Within r²SCAN+D4, an As$_{i}^{0}$ center in monoclinic ordered Ga$_{0.25}$Al$_{0.75}$As [Cm] (32-atom cell, from the pure elements) is found to have a ΔE$_{f}$ of 3.7 eV. A V$_{Ag}^{0}$ center (site 4 of 4) in tetragonal Ag$_{9}$In$_{2}$Ga [P4/mmm] (24-atom cell, from the pure elements) was studied in GGA-PBEsol, where its ΔE$_{f}$ equals 0.7 eV. A V$_{Ge}^{0}$ center (site 3 of 3) in tetragonal La$_{2}$Pd$_{4}$Ge$_{3}$As [P4mm] (30-atom cell, from the pure elements) was studied in HSE (remark: doubtful: it includes the strain energy of another functional's geometry), where its ΔE$_{f}$ equals 2.1 eV. A N$_{i}^{0}$ center in cubic NpAl$_{2}$ [Fd-3m] (24-atom cell, Np-rich) was studied in GGA-PBEsol (remark: doubtful: a reported test of magnetic order or of stability may not show what is said of it), where its ΔE$_{f}$ equals -1.7 eV. A V$_{Ir}^{0}$ center (next to 2 Co, 8 Ir and 2 Ni) in monoclinic Ir$_{6}$CoNi [C2/m] (32-atom cell, from the pure elements) was studied in MACE-MPA-0 (machine-learned potential), where its ΔE$_{f}$ equals 2.1 eV. A V$_{N}^{0}$ center (site 1 of 2) in triclinic Hf$_{2}$TiMo$_{3}$N$_{6}$ [P1] (36-atom cell, from the pure elements) was studied in SOGGA11 (remark: doubtful: it includes the strain energy of another functional's geometry), where its ΔE$_{f}$ equals 2.9 eV. A V$_{Ni}^{0}$ center (site 2 of 3) in trigonal Ni$_{3}$Au$_{3}$InSn$_{5}$ [P3m1] (36-atom cell, from the pure elements) was studied in HSE (remark: doubtful: it includes the strain energy of another functional's geometry), where its ΔE$_{f}$ equals 0.9 eV. Within HSE, an As$_{Sb}^{0}$ center in orthorhombic Zr$_{3}$Ni$_{4}$Sb$_{2}$As$_{2}$ [Fmm2] (33-atom cell, from the pure elements) (remark: doubtful: it includes the strain energy of another functional's geometry) is found to have a ΔE$_{f}$ of -0.2 eV. Within MACE-MPA-0 (machine-learned potential), a Hf$_{Cr}^{0}$ center in rhombohedral Hf$_{2}$ZrCr$_{2}$N$_{5}$ [R-3m] (40-atom cell, from the pure elements) is found to have a ΔE$_{f}$ of -2.7 eV. A neutral Ga vacancy in InGaAs2 [Pmc21] (32-atom cell, from the pure elements) was studied in LDA (remark: doubtful: it includes the strain energy of another functional's geometry), where its ΔE$_{f}$ equals 3.4 eV. Within r²SCAN, a neutral Ga vacancy (site 3 of 3) in Ga3Al5Sb8 [R3m] (48-atom cell, from the pure elements) (remark: doubtful) is found to have a ΔE$_{f}$ of 2.7 eV. Within GGA-PBEsol, a V$_{Pd}^{0}$ center (next to 2 As) in triclinic PtPd$_{8}$As$_{2}$ [P-1] (33-atom cell, from the pure elements) is found to have a ΔE$_{f}$ of 1.0 eV. A neutral Ge-on-Si antisite (site 1 of 5) in Ru8GeSi7 [P4/mmm] (32-atom cell, from the pure elements) was studied in GGA-PBEsol, where its ΔE$_{f}$ equals 0.9 eV. Within MS-B86bl, a Nb$_{W}^{0}$ center in hexagonal TiW$_{2}$NbSe$_{8}$ [P-6m2] (36-atom cell, from the pure elements) (remark: doubtful: it includes the strain energy of another functional's geometry) is found to have a ΔE$_{f}$ of -1.1 eV. Within MACE-MPA-0 (machine-learned potential), a Zn$_{Cu}^{0}$ center (site 2 of 3) in tetragonal Ca$_{2}$Cu$_{4}$ZnGe$_{3}$ [P-4m2] (30-atom cell, from the pure elements) is found to have a ΔE$_{f}$ of -0.1 eV. A Cu$_{Ag}^{0}$ center in tetragonal Rb$_{2}$AgCuBr$_{4}$Cl$_{2}$ [I4/mmm] (40-atom cell, from the pure elements) was studied in r²SCAN+D3(BJ)-ATM, where its ΔE$_{f}$ equals -0.2 eV. A V$_{Se}^{0}$ center (site 1 of 2) in rhombohedral ordered MoS$_{1.5}$Se$_{0.5}$ [R3m] (36-atom cell, from the pure elements) was studied in r²SCAN+D3(BJ)+SOC (remark: doubtful: it includes the strain energy of another functional's geometry), where its ΔE$_{f}$ equals 2.8 eV. Within WC, a neutral Si vacancy (site 1 of 8) in Si8Ge3Sn5 [P1] (32-atom cell, from the pure elements) (remark: doubtful: it includes the strain energy of another functional's geometry) is found to have a ΔE$_{f}$ of 1.4 eV. Within r²SCAN, a neutral Cd-on-S antisite (next to 1 Be) in BeCd3S2Te2 [R3m] (32-atom cell, from the pure elements) is found to have a ΔE$_{f}$ of 4.4 eV. Within TM, a V$_{As}^{0}$ center (next to 1 As, 2 Co and 1 Fe) in monoclinic FeCoAs$_{4}$ [P2/m] (24-atom cell, from the pure elements) (remark: doubtful: it includes the strain energy of another functional's geometry) is found to have a ΔE$_{f}$ of 3.1 eV. A V$_{Pd}^{0}$ center in tetragonal W$_{2}$Ir$_{9}$Pd [P4/mmm] (48-atom cell, from the pure elements) was studied in HSE (remark: doubtful: it includes the strain energy of another functional's geometry), where its ΔE$_{f}$ equals 1.9 eV. A V$_{S}^{0}$ center (site 5 of 5) in trigonal Zn$_{8}$S$_{5}$SeTe$_{2}$ [P3m1] (64-atom cell, from the pure elements) was studied in SevenNet-0 (machine-learned potential), where its ΔE$_{f}$ equals 3.2 eV. A Zn$_{i}^{0}$ center in orthorhombic LaCo$_{2}$Zn$_{5}$ [Immm] (32-atom cell, from the pure elements) was studied in r²SCAN, where its ΔE$_{f}$ equals 1.0 eV. Within GGA-PBEsol, a neutral O interstitial in NbFeB4 [P6/mmm] (24-atom cell, from the pure elements) is found to have a ΔE$_{f}$ of 3.7 eV. Within GGA-PBEsol, a Ca$_{Sr}^{0}$ center (site 1 of 2) in monoclinic Sr$_{2}$CaPbS$_{4}$ [P2/m] (32-atom cell, from the pure elements) is found to have a ΔE$_{f}$ of 0.0 eV. A V$_{N}^{0}$ center (site 3 of 4) in rhombohedral ordered Hf$_{0.75}$Zr$_{0.25}$N [R3m] (32-atom cell, from the pure elements) was studied in PET-OMAD-S (machine-learned potential), where its ΔE$_{f}$ equals 3.8 eV. A V$_{Se}^{0}$ center (next to 2 Cd and 2 Zn) in orthorhombic Cd$_{2}$HgZnSe$_{4}$ [Amm2] (32-atom cell, from the pure elements) was studied in GGA-PBEsol, where its ΔE$_{f}$ equals 2.8 eV. Within GGA-PBEsol, a V$_{La}^{0}$ center in orthorhombic KLaTi$_{2}$O$_{6}$ [Imm2] (40-atom cell, from the pure elements) is found to have a ΔE$_{f}$ of 11.5 eV. A V$_{S}^{0}$ center (site 5 of 5) in monoclinic Nb$_{2}$W$_{2}$S$_{5}$Se$_{3}$ [Cm] (24-atom cell, from the pure elements) was studied in MS-PBEl (remark: doubtful: it includes the strain energy of another functional's geometry), where its ΔE$_{f}$ equals 2.0 eV. A V$_{S}^{0}$ center in trigonal Zr$_{2}$S$_{3}$ [P-31c] (40-atom cell, Zr-rich) was studied in r²SCAN, where its ΔE$_{f}$ equals 1.4 eV. An Au$_{Hf}^{0}$ center in tetragonal HfZrAu$_{2}$Ge$_{4}$ [P4mm] (32-atom cell, from the pure elements) was studied in HSE (remark: doubtful: it includes the strain energy of another functional's geometry), where its ΔE$_{f}$ equals 3.2 eV. A V$_{Se}^{0}$ center in a sheet of ordered InSe$_{0.5}$S$_{0.5}$ (32-atom cell, from the pure elements) was studied in HSE (remark: doubtful: it includes the strain energy of another functional's geometry), where its ΔE$_{f}$ equals 2.5 eV.